Simulation summary

compound & symmetry & case & theory & remark & result & experiment \\
\hline
TiNbSi2As2 & P4mm & Mn substituting for Ti, 1 in 4 & r2SCAN meta-GGA & - & substitution energy 2.17 eV & - \\
Nb4N5 & I4/m & (110) surface, 14.5 Å film & HSE06 hybrid DFT & doubtful: it includes the strain energy of another functional's geometry & γ_surf 2.34 J/m2 & - \\
RbMgSbBr6(11-20) slab & P312, trigonal & 3.5 Å film & HSEsol & doubtful: it includes the strain energy of another functional's geometry & γ_surf 0.17 J/m2 & - \\
Pt2Pd7(10-10) slab & P-62m, hexagonal & 19.7 Å film & HISS & doubtful: it includes the strain energy of another functional's geometry & γ_surf 1.39 J/m2 & - \\
Ta4NbW5 & P4/mmm, tetragonal & - & r2SCAN+SOC & - & D(E) averaged from about 0.2 eV below to about 0.2 eV above EF 0.698 states/eV per atom & - \\
RuNi2Al3(1 0 1) slab & P4/mmm, tetragonal & 11.2 Å film & rMS-RPBEl & - & D(E) averaged from about 0.2 eV below to about 0.2 eV above EF 0.529 states/eV per atom & - \\
Au2Ag2In & R3m, rhombohedral & neutral vacancy on the Ag sublattice (next to 9 Ag and 3 In), 35-atom cell, from the pure elements & AM05 & doubtful: it includes the strain energy of another functional's geometry & formation enthalpy 0.98 eV & - \\
TiSn4S5Se5 & Cm, monoclinic & - & r2SCAN+D3(BJ) & - & cell parameter a 32.13 Å; lattice constant b 3.702 Å; lattice parameter c 6.074 Å; crystal density 4.955 g/cc; average nearest-neighbour interatomic distance 2.567 Å; interaxial angle β in the conventional cell 90.46 deg & - \\
Ba3Pt7Pd2 & C2/m & - & r2SCAN meta-GGA & - & D(E) averaged from about 0.4 eV below to about 0.4 eV above EF 0.496 states/eV per atom & - \\
InAl3As2Sb2 & Cm & Ga substituting for In, 1 in 4 & r2SCAN meta-GGA & - & cell parameter a 15.66 Å; lattice constant b 4.245 Å; lattice parameter c 7.329 Å; average distance from the dopant site to its 4 nearest neighbors 2.569 Å; relative change in volume per atom -1.269 % & - \\
Sr2ScTaO6 & C2/m, monoclinic & Mo-for-Ta substitution, 1 in 4 & DFT (PBEsol) & - & net spin magnetic moment per cell 1 Bohr magnetons; max. atomic spin moment ms 0.510 Bohr magnetons & - \\
CsB3H8 & Cmcm, orthorhombic & neutral vacancy on the H sublattice (site 2 of 3), 72-atom cell & r2SCAN meta-GGA & - & net spin magnetic moment per cell 1 Bohr magnetons; max. atomic spin moment ms 0.102 Bohr magnetons & - \\
InAl3N2P2 & P3m1 & (11-20) surface, 3.5 Å film & HSEsol & doubtful: it includes the strain energy of another functional's geometry & γ_surf 0.25 J/m2 & - \\
Ta2PdS6 & C2/m, monoclinic & vanadium-for-Ta substitution, 16.7% V & rVV10 & - & D(E) averaged from about 0.4 eV below to about 0.4 eV above EF 0.179 states/eV per atom & - \\
rhombohedral CdSnO3 & - & Al-for-Cd substitution, 1 in 8 & r2SCAN+D3(BJ)-ATM & - & calculated max. energy gap near EF 1.724 eV; calculated energy gap between occupied and unoccupied states 0.000 eV & undoped CdSnO3 (ilmenite, R-3): band gap = 3.07 eV \\
Pt2Cu & P3m1, trigonal & Au-for-Cu substitution (next to 3 Cu and 9 Pt), 1 in 12 & r2SCAN meta-GGA & - & cell parameter a 5.468 Å; lattice parameter c 6.659 Å; average distance from the dopant site to its 12 nearest neighbors 2.787 Å; relative change in volume per atom 1.016 % & - \\
SrLaCo & Cmcm, orthorhombic & - & r2SCAN meta-GGA & - & D(E) averaged from about 0.2 eV below to about 0.2 eV above EF 1.066 states/eV per atom; arithmetic mean of the Voigt and Reuss shear moduli 6.38 GPa; Young's modulus E in the Hill approximation 16.33 GPa; Poisson's ratio νH in the Hill approximation 0.279; polycrystalline P-wave velocity 2.109 km s⁻¹; polycrystalline transverse sound velocity 1.167 km s⁻¹ & - \\
K2LiSb & Cmcm, orthorhombic & neutral vacancy on the Li sublattice, 32-atom cell, from the pure elements & DFT (PBEsol) & doubtful & formation enthalpy 1.43 eV & - \\
ZrTiO4(1 0 0) slab & P-421m, tetragonal & 9.4 Å film & DFT (PBEsol) & - & conduction band minimum below the vacuum level 4.46 eV & - \\
Sr2AuIn3 & Cm, monoclinic & neutral vacancy on the Au sublattice, 24-atom cell & r2SCAN meta-GGA & - & D(E) averaged from about 0.4 eV below to about 0.4 eV above EF 0.440 states/eV per atom & - \\
fergusonite LuNbO4(0 1 0) slab & - & 10.8 Å film & HISS+SOC & - & calculated band gap 5.85 eV & - \\
LiScF4(0 0 1) slab & I41/a, tetragonal & 12.5 Å film & HSE06 hybrid DFT & - & calculated direct gap Eg,dir 8.503 eV & - \\
Ba2CaCu2ZnO6(1 0 1) slab & P4/mmm, tetragonal & 3.7 Å film & r2SCAN meta-GGA & - & average nearest-neighbour interatomic distance 2.003 Å; height difference between the highest and lowest nuclei in the film 2.658 Å; smallest interatomic separation 1.737 Å & - \\
CaBi(10-10) slab & P63/mmc, hexagonal & 4.2 Å film & r2SCAN meta-GGA & - & average nearest-neighbour interatomic distance 3.153 Å; height difference between the highest and lowest nuclei in the film 2.132 Å; smallest interatomic separation 3.153 Å & - \\
Ti3SnN & Cmcm, orthorhombic & neutral vacancy on the Sn sublattice, 30-atom cell, from the pure elements & PET-OMAD-S (machine-learned potential) & - & formation enthalpy 2.67 eV & - \\
Hf6NO(10-10) slab & R-3, rhombohedral & 8.0 Å film & r2SCAN meta-GGA & - & calculated band gap 0.00 eV & - \\
HfZr4CN4 & I4mm, tetragonal & S-for-N substitution (site 2 of 4), 1 in 20 & DFT (PBEsol) & - & D(E) averaged from about 0.4 eV below to about 0.4 eV above EF 0.284 states/eV per atom & - \\
HfVS2Se2 & C2/m, monoclinic & - & MVS & - & net magnetization 0.17 Bohr magnetons per atom & - \\
Ba2N6BrCl & Pm, monoclinic & - & HSE06 hybrid DFT & - & average distance between Cl and its 16 nearest neighbours 3.516 Å; average distance between Br and its 16 nearest neighbours 3.519 Å & - \\
GaB2P3(1 0 0) slab & Imm2, orthorhombic & 10.1 Å film & r2SCAN meta-GGA & - & IP 5.60 eV & - \\
Ag3Ni3TeO8 & C2/m, monoclinic & - & DFT (PBEsol) & doubtful: the average over energy may be far from the value at the Fermi level itself, and can even change the other way & spin polarisation in the vicinity of the Fermi level 78.44 % & - \\
LaSnO & P4/nmm, tetragonal & - & r2SCAN meta-GGA & - & D(E) averaged from about 0.2 eV below to about 0.2 eV above EF 0.230 states/eV per atom & - \\